DFT results

Nb4N3 (space group I4/mmm, tetragonal), indium diffusion by exchange with a vacancy, on Nb's site, paired with a vacancy of Nb
functional: PBEsol on r2SCAN geometries
remark: the same calculation in r2SCAN missed its lab check
activation energy for diffusion with a frozen-in vacancy concentration: 3.21 eV

amorphous Ga-Zn oxide (Ga:Zn = 2:1), O atom (bonded to 2 Ga and 2 Zn; 3.64 Å from the defect) at interstitial H (charge -1; as H on metal; nearest metals Ga at 1.6 Å, Zn at 2.1 Å, Zn at 2.8 Å, Ga at 2.9 Å and Zn at 3.5 Å)
functional: HSE06 on r2SCAN geometries
remark: such values missed their lab check; a learned potential made the glass; usually not the lowest form at this charge; includes a lasting rearrangement of the glass
¹⁷O QCC (C_Q): 3.25 MHz

fluorinated monoclinic ZrO2(-111), with 18.0 F per nm², reaction Zr(OH)3* + F* → Zr vacancy + ZrF(OH)3(g) at a top Zr atom (originally bonded to 6 F; already out on the surface, 6.4 Å from its lattice site), in a rebuilt form of the surface, 1.33 nm² cell
functional: HSE06-D3(BJ)//r2SCAN+rVV10
remark: not checked against measurements; a state may be metastable; includes a rearrangement of the surface; the surface has many rebuilt forms, and lower ones may exist; the surface is metastable, as it has a lower form
E_des(etch product): 3.36 eV

Mg solute at the Σ = 27 (115)[1-10] symmetrical tilt boundary in face-centred cubic Cu, substituting for Cu, 1.0 solute atoms per nm²
functional: PBEsol + Landauer transport
remark: the same calculation in r2SCAN missed its lab check on pure metals' clean boundaries; may depend on the cell's size; may not be converged; the boundary changed form in its last relaxation
solute-induced increase in specific grain boundary resistance: 0.006 fΩ m²
Sharvin-corrected specific resistance: 0.127 fΩ m²
mean electron reflection probability: 12.6 %
Landauer conductance per unit area: 0.9902 ×10¹⁵ S/m²

V_O near the interface of nitrided SiO2 on Si(001), 2.7 Å into the amorphous SiO2 from interface 1, at a site bonded to 2 Si
functional: HISS
remark: one site in one model; one charge is only metastable; the same calculation in HSE06 missed its lab check
trap energy ET − EV for the +2/+1 transition, referenced to the Si valence band: -1.09 eV
trap energy ET − EV for the +2/0 transition, referenced to the Si valence band: -1.30 eV
trap energy ET − EV for the +1/0 transition, referenced to the Si valence band: -1.50 eV

F migration (inward) at NiAl(100) (Al termination), the most weakly bound atom of an adsorbed layer of 4.5 F atoms/nm² (3 per cell), with the others left on the surface, from its most stable site up to 2.15 Å deep to that 2.15 to 4.3 Å deep
functional: r2SCAN+rVV10 + harmonic transition-state theory on rescaled rev-vdW-DF2 geometries and vibrations
remark: not checked against measurements; metastable, as a structure with another adatom moved lies lower
common logarithm of the first-order rate constant (s⁻¹) at 200 °C: 0.3
common logarithm of the first-order rate constant (s⁻¹) at 300 °C: 2.5
common logarithm of the first-order rate constant (s⁻¹) at 400 °C: 4.0

P on Si's site with added H near the interface of HfO2/SiO2 on Si(001), 2.1 Å into the Si from interface 1, the upper (001) face of Si against SiO2
functional: HSE06
remark: one site in one model; this method missed its lab check
A_iso(29Si) of the atom with the highest spin population, q = +1: -227.6 MHz

amorphous phase of In-Ga-Zn-O with 1:2:1 cation stoichiometry, nearest metal to an H on metal at an O vacancy holding one H (charge -1; with two electrons trapped on metals)
functional: LAK ΔSCF on r2SCAN geometries
remark: not checked against measurements; a learned potential made the glass; without the cell's charged background, about 0.2 eV higher per unit of positive charge; some sites may ionize in a larger cell; some sites aren't minima in HSE06; some sites include a lasting rearrangement of the glass; most sites are probably less stable than at charge +1
ΔEB(Ga 2p) relative to the Ga average in the defect-free film (mean of 15 sites where the atom is Ga): -0.24 eV
Ga 2p XPS binding-energy shift from the element's average in the defect-free film (lowest of 15 sites occupied by Ga): -0.76 eV
Ga 2p BE shift vs. the defect-free film's Ga mean (highest of 15 sites occupied by Ga): 0.27 eV
ΔBE(Ga 2p) vs. the defect-free film's Ga mean, avg. of the 9 sites bonded to 3 O + 1 H: -0.17 eV
ΔBE(Ga 2p) vs. the defect-free film's Ga mean, avg. of the 6 sites bonded to 4 O + 1 H: -0.35 eV